The (110) surface of AlCu in P4/mmm (15.8 Å film) was studied in DFT (PBE), where its electron work function equals 4.50 eV.
The (10-10) face of TiCrS2 in P-3m1 (slab thickness = 11.7 Å) was studied in DFT (PBE), where its electron work function equals 4.46 eV.
The (100) face of LaCu2Ge2 in I4/mmm (slab thickness = 4.2 Å) was studied in DFT (PBE), where its electron work function equals 3.92 eV.
The (100) face of VCoSi in Pnma (slab thickness = 11.8 Å) was studied in BLYP, where its electron work function equals 4.50 eV.
A (001)-oriented slab of AuNiSn (around 12 angstroms thick, outermost tin swapped out for lead) was studied in DFT (LDA), where its electron work function equals 4.38 eV.
The (11-20) face of NaMoO2 in R-3m (slab thickness = 4.2 Å) was studied in DFT (LDA), where its electron work function equals 2.83 eV.
The (10-10) surface of RhB in P63/mmc (5.8 Å film) was studied in DFT (PBE), where its electron work function equals 4.42 eV.
A P atom occupying a S lattice site in a sheet of indium monosulfide (InS) (25% P doping) was studied in DFT (PBE) (remark: doubtful), where its electron work function equals 5.54 eV.